crystal  system  method  remark  oxygen-17 quadrupolar coupling C_Q [MHz]
amorphous InGaZnO$_4$ with a low mass density of 5.53 g cm⁻³  O atom (bonded to 3 In; 3.61 Å from the defect) at interstitial H (charge -1; as a hydroxyl; nearest metals Ga at 2.4 Å, Zn at 2.5 Å, Zn at 2.5 Å, Zn at 2.9 Å and Ga at 3.1 Å)  LAK on r²SCAN geometries  such values missed their lab check; a learned potential made the glass; it may ionize in a larger cell; metals trap two of the electrons, and in HSE06 such forms are almost never as stable as charge +1; includes a lasting rearrangement of the glass  3.37